DFT (PBE) predicts that VWCN (space group P2/m, #10) has a density of states within about 0.2 eV of the Fermi level of 0.316 states/eV per atom. r2SCAN+rVV10 predicts that rocksalt zirconium nitride has a density of states within about 0.2 eV of the Fermi level of 0.325 states/eV per atom and a mean Fermi velocity of 10.42 10⁵ m/s.